| compound | space group | system | theory | remark | result |
|---|---|---|---|---|---|
| wurtzite GaN | P63mc | Rh on Ga's site, charge +1, spin 1/2, about C1 symmetry, nucleus: Ga with 4 N at 1.93 to 1.97 Å, 3.19 Å from the atom with the most spin | DD-PBE0 on HSE06 geometries | - | nuclear quadrupole coupling constant (NQCC) of gallium-69 11.4 MHz; Voronoi atomic spin population ρ 0.000 electrons |
| β-Ga2O3 | C2/m | Sr on Ga's site, charge +2, spin 3/2, on the Ga site with 6 O at a mean 2.00 Å, about Cs symmetry, nucleus: Ga with 4 O at 1.83 to 1.92 Å, 4.67 Å from the atom with the most spin, mean of 2 alike | PBEsol on HSE06 geometries | a lower, rearranged state exists; a state with opposed spins is lower; the ground state is unsure; the sign means little, as η is near 1 | nuclear quadrupole coupling constant (NQCC) of gallium-69 23.5 MHz |